Computed values

r2SCAN + SOC run on Ir3Co (space group I4/mmm) finished: Co orbital moment for magnetization along the c axis = 0.046 μ_B, orbital magnetic moment of cobalt with spins along [110] = 0.089 μ_B
r2SCAN + SOC run on AlMn2C (space group P63/mmc) finished: Mn orbital moment for magnetization along the c axis = 0.015 μ_B, orbital moment of Mn for a-axis magnetisation = 0.023 μ_B
r2SCAN + SOC run on Al3MnHf3Si2 (space group P-62m) finished: orbital magnetic moment of hafnium with spins along [210] = 0.005 μ_B, orbital magnetic moment of manganese with spins along [210] = 0.019 μ_B, Hf orbital moment for magnetization along the c axis = -0.019 μ_B, Mn orbital moment for magnetization along the c axis = 0.023 μ_B
r2SCAN + SOC run on PtRh6Co (space group P4/mmm) finished: Co orbital moment for magnetization along the c axis = 0.061 μ_B, orbital moment of Co for a-axis magnetisation = 0.068 μ_B
r2SCAN + SOC run on full-Heusler Ru2CrAl (space group Fm-3m) finished: orbital moment of Cr for a-axis magnetisation = 0.005 μ_B
r2SCAN + SOC run on MnKTe2 (space group I-4m2) finished: Mn orbital moment for magnetization along the c axis = 0.054 μ_B, Te orbital moment for magnetization along the c axis = 0.055 μ_B, orbital moment of Te for a-axis magnetisation = 0.061 μ_B
r2SCAN + SOC run on GaFe3Zr2 (space group P63/mmc) finished: Zr orbital moment for magnetization along the c axis = -0.019 μ_B, Fe orbital moment for magnetization along the c axis = 0.051 μ_B, orbital moment of Fe for a-axis magnetisation = 0.046 μ_B
r2SCAN + SOC run on Y2MnPt3Si4 (space group P-4m2) finished: orbital moment of Mn for a-axis magnetisation = 0.044 μ_B, Mn orbital moment for magnetization along the b axis = 0.041 μ_B
r2SCAN + SOC run on hexagonal FeInO3 (space group P63/mmc) finished: Fe orbital moment for magnetization along the c axis = 0.016 μ_B, orbital magnetic moment of iron with spins along [120] = 0.016 μ_B
r2SCAN + SOC run on Mn3Ti2Ge (space group R-3m) finished: local orbital moment on Ti with [0.18 0.37 1] as the spin quantisation axis = -0.011 μ_B, local orbital moment on Mn with [0.18 0.37 1] as the spin quantisation axis = 0.009 μ_B, orbital moment of Ti for a-axis magnetisation = -0.013 μ_B, orbital moment of Mn for a-axis magnetisation = 0.008 μ_B
r2SCAN + SOC run on Cu2CoSc4 (space group Cmmm) finished: Co orbital moment for magnetization along the b axis = 0.043 μ_B
r2SCAN + SOC run on SrMgCo2Ge2 (space group P-3m1) finished: local orbital moment on Co with [−0.08 −0.16 1] as the spin quantisation axis = 0.069 μ_B